DFT results

Task: estimate the LAK result for Ta2NbV3N6 in P-6 (remark: doubtful: it includes the strain energy of another functional's geometry).
Answer: ΔE_mix vs. P-6 TaVN2 and P-6 NbVN2 -0.371 meV per atom